First-principles data

otherwise clean silicon (001)-(2×1) surface, reaction Al(CH3)2* → AlCH3* + CH3* (decomposition of an adsorbed fragment; the group's CH3 moves to a surface Si atom that is three or more bonds from its site, and its Al atom bonds to a surface Si atom that is two bonds from its site) at the two atoms of one dimer (Si-Al(CH3)2 and Si-CH3), 2.36 nm² slab cell by r2SCAN+rVV10 (remark: the reference surface relaxed to a lower form) → lower bound on the transition state's imaginary frequency 199 cm-1